V<sub>2</sub>MnMgO<sub>6</sub> in No. 1 was studied in r2SCAN, where its ρ<sub>calc</sub> equals 4.55 g/cm³ and its cohesive energy (E<sub>coh</sub>) equals 5.73 eV atom⁻¹.
Within r2SCAN+rVV10, La2TeI2 in P-3m1 is found to have a ρ<sub>calc</sub> of 5.65 g/cm³, an energy relative to competing phases of -4 meV atom⁻¹, a cohesive energy (E<sub>coh</sub>) of 4.51 eV atom⁻¹ and an electronic density of states at the Fermi level N(E<sub>F</sub>) of 0.54 per eV per atom.
HgAgTlSe<sub>3</sub> in No. 8 was studied in r2SCAN+rVV10, where its ρ<sub>calc</sub> equals 7.20 g/cm³, its energy relative to competing phases equals 34 meV atom⁻¹, its cohesive energy (E<sub>coh</sub>) equals 2.61 eV atom⁻¹ and its electronic density of states at the Fermi level N(E<sub>F</sub>) equals 0.02 per eV per atom.
NbKOF<sub>3</sub> in No. 99 was studied in PBEsol, where its ρ<sub>calc</sub> equals 3.09 g/cm³.